Calculated properties

Within HSEsol, La2Rh3Zn (R-3m) is found to have a calculated VBM–CBM gap of 0.00 eV.
cubic BaFeO3 (Pm-3m) (at 1.5 GPa) was studied in DFT (r2SCAN), where its D(E) averaged from about 0.2 eV below to about 0.2 eV above EF equals 0.123 states/eV per atom, its spin polarization P close to the Fermi level equals 73.76 % and its largest single-site spin moment (m_max) equals 3.392 μ_B.
KRhO2 (P63/mmc) was studied in MN15, where its calculated Eg (direct) equals 5.543 eV.
Sc2S3 (R-3c) was studied in DFT-PBEsol, where its elastic stiffness constant C33 equals 131.2 GPa, its elastic stiffness constant C44 equals 43.12 GPa, its isotropic Poisson ratio (VRH) equals 0.328, its polycrystalline longitudinal sound velocity equals 6.651 km s⁻¹, its polycrystalline transverse sound velocity equals 3.366 km s⁻¹ and its Debye temperature (elastic) equals 409.8 K.